Calculated properties

* cubic CeO<sub>12</sub>Pa<sub>3</sub>Rb<sub>4</sub> [Im-3m, cubic]: r2SCAN permittivity at 633 nm (ε1) 3.4, permittivity at 633 nm (ε2) 0.27
* tetragonal AgBi<sub>2</sub>Pd<sub>5</sub> [I4/mmm, tetragonal]: r2SCAN permittivity at 633 nm (ε1) -6.2, permittivity at 633 nm (ε2) 25
* orthorhombic Cu<sub>3</sub>La<sub>2</sub>Sn [Fmmm, orthorhombic]: r2SCAN permittivity at 633 nm (ε1) -4.6, permittivity at 633 nm (ε2) 15
* orthorhombic IrRhY [Imma, orthorhombic]: r2SCAN permittivity at 633 nm (ε1) -13, permittivity at 633 nm (ε2) 34
* orthorhombic AuBaInSr [Amm2, orthorhombic]: r2SCAN permittivity at 633 nm (ε1) -4.9, permittivity at 633 nm (ε2) 8.3
* trigonal GaGeSr [P3m1, trigonal]: r2SCAN permittivity at 633 nm (ε1) 13, permittivity at 633 nm (ε2) 13
* tetragonal NNb<sub>2</sub>TaV [P4/mmm, tetragonal]: r2SCAN permittivity at 633 nm (ε1) 0.33, permittivity at 633 nm (ε2) 28
* orthorhombic AlGa<sub>6</sub>Zn [Amm2, orthorhombic]: r2SCAN permittivity at 633 nm (ε1) -34, permittivity at 633 nm (ε2) 42
* Sc5Ni4Pd [P4/mmm]: r2SCAN permittivity at 633 nm (ε1) -1.8, permittivity at 633 nm (ε2) 6.6
* cubic Cu<sub>2</sub>InPd [F-43m, cubic]: r2SCAN permittivity at 633 nm (ε1) -8.7, permittivity at 633 nm (ε2) 3.6
* monoclinic GeSbSe<sub>2</sub>Y<sub>4</sub> [P2/m, monoclinic]: r²SCAN+rVV10 permittivity at 633 nm (ε1) 7.0, permittivity at 633 nm (ε2) 9.4
* tetragonal Hf<sub>2</sub>Pd<sub>9</sub>Pt [P4/mmm, tetragonal]: r2SCAN permittivity at 633 nm (ε1) 11, permittivity at 633 nm (ε2) 31
* rhombohedral AlIrSr<sub>2</sub> [R3m, rhombohedral]: r²SCAN+rVV10 permittivity at 633 nm (ε1) 0.94, permittivity at 633 nm (ε2) 12
* tetragonal ordered In<sub>0.1875</sub>Ga<sub>0.75</sub>Al<sub>0.0625</sub> [P4/mmm, tetragonal]: r2SCAN permittivity at 633 nm (ε1) -52, permittivity at 633 nm (ε2) 24
* LaZr3 [P4/mmm]: r2SCAN permittivity at 633 nm (ε1) -13, permittivity at 633 nm (ε2) 22
* cubic FeO<sub>6</sub>Sr<sub>2</sub>Ti [Fm-3m, cubic]: r²SCAN+U permittivity at 633 nm (ε1) 2.3, permittivity at 633 nm (ε2) 0.99
* BaPd2Ge [R-3m]: r2SCAN permittivity at 633 nm (ε1) -0.13, permittivity at 633 nm (ε2) 10
* orthorhombic BeEu<sub>3</sub>O<sub>5</sub> [Pnma, orthorhombic]: r2SCAN permittivity at 633 nm (ε1) 4.7, permittivity at 633 nm (ε2) 0.11
* hexagonal Co<sub>6</sub>IrPt [P-6m2, hexagonal]: r2SCAN permittivity at 633 nm (ε1) -7.0, permittivity at 633 nm (ε2) 40
* tetragonal CoMoNb<sub>2</sub> [P4/mmm, tetragonal]: r2SCAN permittivity at 633 nm (ε1) 2.7, permittivity at 633 nm (ε2) 42
* tetragonal GaSc [I4<sub>1</sub>/amd, tetragonal]: r2SCAN permittivity at 633 nm (ε1) -5.4, permittivity at 633 nm (ε2) 15
* tetragonal MgPd<sub>2</sub>Zn<sub>2</sub> [P4/mbm, tetragonal]: r2SCAN permittivity at 633 nm (ε1) -8.7, permittivity at 633 nm (ε2) 15
* Sr5Rh2Zn5 [C2/m]: r2SCAN permittivity at 633 nm (ε1) -4.5, permittivity at 633 nm (ε2) 12
* orthorhombic AlGaMgZr [Pmmm, orthorhombic]: r2SCAN permittivity at 633 nm (ε1) 7.4, permittivity at 633 nm (ε2) 20